Si(100)-(2×1), with one F on each dimer atom, C atom (in C5H2F6O2; bonded to O and 2 C, and to Si of the surface) of reacted hexafluoroacetylacetone (enol) (inserted into a surface Si-Si bond), coverage 0.85 per nm²
functional: r2SCAN+rVV10
remark: other products may be lower
d_C-O: 1.43 Å
minimum bond distance r_min(C–C): 1.50 Å
longest C–C bond length: 1.54 Å
distance from adsorbate C to the bonded surface Si atom: 1.96 Å
height z (z = 0 at the top heavy atom of the adsorbate-free surface): 0.2 Å